Cs4NpO5 [I4] | r2SCAN+rVV10 shifted to the HSE06 gap | E_onset (direct absorption, α = 1/μm) 4.42 eV | calculated absorption onset relative to the band gap 0.78 eV | E_onset (direct absorption, α = 10/μm) 4.90 eV | direct absorption coefficient at 589 nm 0.00 per μm | limiting efficiency of a 0.5-micrometre-thick solar cell based on the direct absorption spectrum 0.0 %
BiSbBr6 [#5] | r2SCAN+rVV10 shifted to the HSE06 gap | E_onset (direct absorption, α = 1/μm) 3.05 eV | calculated absorption onset relative to the band gap 0.08 eV | E_onset (direct absorption, α = 10/μm) 3.49 eV | direct absorption coefficient at 589 nm 0.00 per μm | limiting efficiency of a 0.5-micrometre-thick solar cell based on the direct absorption spectrum 4.0 %
La2Al4O9 [#55] | r2SCAN shifted to the HSE06 gap | E_onset (direct absorption, α = 1/μm) 5.38 eV | calculated absorption onset relative to the band gap 0.09 eV | E_onset (direct absorption, α = 10/μm) 5.89 eV | direct absorption coefficient at 589 nm 0.00 per μm | limiting efficiency of a 0.5-micrometre-thick solar cell based on the direct absorption spectrum 0.0 %
KBaNbS4 [#62] | r2SCAN+rVV10 shifted to the HSE06 gap | E_onset (direct absorption, α = 1/μm) 3.02 eV | calculated absorption onset relative to the band gap 0.05 eV | E_onset (direct absorption, α = 10/μm) 3.31 eV | direct absorption coefficient at 589 nm 0.00 per μm | limiting efficiency of a 0.5-micrometre-thick solar cell based on the direct absorption spectrum 4.2 %
C13H12ClNO3S [P-1] | r2SCAN+rVV10 shifted to the HSE06 gap | E_onset (direct absorption, α = 1/μm) 4.20 eV | calculated absorption onset relative to the band gap 0.05 eV | E_onset (direct absorption, α = 10/μm) 4.32 eV | direct absorption coefficient at 589 nm 0.00 per μm | limiting efficiency of a 0.5-micrometre-thick solar cell based on the direct absorption spectrum 0.0 %
MnAsO4 [P21/c] | r2SCAN+U shifted to the HSE06 gap | E_onset (direct absorption, α = 1/μm) 3.01 eV | calculated absorption onset relative to the band gap 0.13 eV | E_onset (direct absorption, α = 10/μm) 3.78 eV | direct absorption coefficient at 589 nm 0.00 per μm | limiting efficiency of a 0.5-micrometre-thick solar cell based on the direct absorption spectrum 4.2 %
C15H10O3 [#9] | r2SCAN+rVV10 shifted to the HSE06 gap | E_onset (direct absorption, α = 1/μm) 2.97 eV | calculated absorption onset relative to the band gap 0.00 eV | E_onset (direct absorption, α = 10/μm) 3.00 eV | direct absorption coefficient at 589 nm 0.00 per μm | limiting efficiency of a 0.5-micrometre-thick solar cell based on the direct absorption spectrum 4.6 %
Eu(SH)I [#186] | r2SCAN+rVV10 shifted to the HSE06 gap | E_onset (direct absorption, α = 1/μm) 2.97 eV | calculated absorption onset relative to the band gap 0.09 eV | E_onset (direct absorption, α = 10/μm) 3.28 eV | direct absorption coefficient at 589 nm 0.00 per μm | limiting efficiency of a 0.5-micrometre-thick solar cell based on the direct absorption spectrum 4.8 %
K3MgIn3Cl8 [R-3m] | r2SCAN+rVV10 shifted to the HSE06 gap | E_onset (direct absorption, α = 1/μm) 4.20 eV | calculated absorption onset relative to the band gap 0.17 eV | E_onset (direct absorption, α = 10/μm) 4.31 eV | direct absorption coefficient at 589 nm 0.00 per μm | limiting efficiency of a 0.5-micrometre-thick solar cell based on the direct absorption spectrum 0.0 %
PbB5O7F3 [Cmc21] | r2SCAN shifted to the HSE06 gap | E_onset (direct absorption, α = 1/μm) 7.37 eV | calculated absorption onset relative to the band gap 0.19 eV | E_onset (direct absorption, α = 10/μm) 7.39 eV | direct absorption coefficient at 589 nm 0.00 per μm | limiting efficiency of a 0.5-micrometre-thick solar cell based on the direct absorption spectrum 0.0 %
NH4Zn(HPO4)(H2PO4) [#14] | r2SCAN+rVV10 shifted to the HSE06 gap | E_onset (direct absorption, α = 1/μm) 7.33 eV | calculated absorption onset relative to the band gap 0.63 eV | E_onset (direct absorption, α = 10/μm) 8.27 eV | direct absorption coefficient at 589 nm 0.00 per μm | limiting efficiency of a 0.5-micrometre-thick solar cell based on the direct absorption spectrum 0.0 %
Li3Sm2DyS6 [#12] | r2SCAN shifted to the HSE06 gap (remark: 4f levels left out) | E_onset (direct absorption, α = 1/μm) 3.67 eV | calculated absorption onset relative to the band gap 0.93 eV | E_onset (direct absorption, α = 10/μm) 3.75 eV | direct absorption coefficient at 589 nm 0.00 per μm | limiting efficiency of a 0.5-micrometre-thick solar cell based on the direct absorption spectrum 0.5 %